Pb$_{6}$MoW$_{3}$O$_{18}$ (R3) by MACE-MPA-0 (machine-learned potential) (remark: without LO-TO splitting) -> highest optical phonon frequency at Γ 780 cm-1